DFT results

| formula | space group | functional | result |
|---|---|---|---|
| Al4N2PSb | Pm | SevenNet-0 (machine-learned potential) | lowest optical phonon at the zone centre (negative if imaginary) 81.42 cm⁻¹ |
| MgCd5 | P-62m, #189 | HSE06 | formation energy -0.1 eV per atom |